Compound & Symmetry & Case & Method & Lowest optical phonon at the zone centre (negative if imaginary) [cm⁻¹] \\
\hline
LaYC$_{4}$ & Cmmm & - & GGA-PBEsol & 85.48 \\
ordered Sn$_{0.125}$Ge$_{0.75}$Si$_{0.125}$ & P3m1 & at 0.5 GPa & r²SCAN & 45.42 \\
Ba$_{3}$SrTaNbSe$_{9}$ & P3m1 & - & GGA-PBEsol & -93.43 \\
ordered Sn$_{0.4}$Si$_{0.6}$ & Imm2 & at 3 GPa & PET-OMAD-S (machine-learned potential) & 32.24 \\
Ta$_{7}$Ir & I4/mmm & - & HSE03 & 109.8 \\
Ni$_{3}$In$_{2}$Ge & P6/mmm & - & HSE & 32.65 \\
YAu$_{4}$Sn & P6/mmm & - & PET-OMat-S (machine-learned potential) & 28.98 \\
α-lead dioxide & - & +3.6% shear strain between [001] and [100] & GGA-PBEsol & 77.17 \\